Simulation summary

Q: What does DFT-PBEsol give for tetragonal O2 V1 (space group I4/mmm) (+1% (100) biaxial strain, out-of-plane dimension fixed)?
A: The D(E) averaged from about 0.4 eV below to about 0.4 eV above EF is 0.513 states/eV per atom, the DOS spin polarization near EF is 48.52 %, the highest spin magnetic moment among all atomic sites is 0.726 μB, the energy relative to the unstrained structure is 2.529 meV atom⁻¹ and the average in-plane stress (tensile positive) is 1.853 GPa.